## Ga3W [I4/mmm, no. 139]
PW91 results
average volume per atom: 15.6 A^3/atom